Ag₂GdSe₄Y (space group Cmm2)
functional: HSE
calculated band gap Eg: 1.83 eV

Cl₃H₄MnN (space group P2₁/c)
functional: r2SCAN+U+rVV10
calculated Eg (direct): 4.51 eV

Mg₂Pt₉Ta (space group P4/mmm)
functional: r²SCAN
average volume per atom: 15.3 Å³/atom

MgRhGa2 (space group Cmcm)
functional: r²SCAN
occupation n_4d per Rh atom: 8.5
rhodium 4d band centre (filled states only, Fermi level at zero): -2.74 eV
occupation n_4s per Ga atom: 1.2
gallium 4s band centre (filled states only, Fermi level at zero): -6.52 eV
occupation n_4p per Ga atom: 2.4
gallium 4p band centre (filled states only, Fermi level at zero): -3.53 eV